Calculated properties

- tetragonal Ta28AgTe4Se4 (space group P-42m): r²SCAN+rVV10 magnetic moment 0.00 μB/atom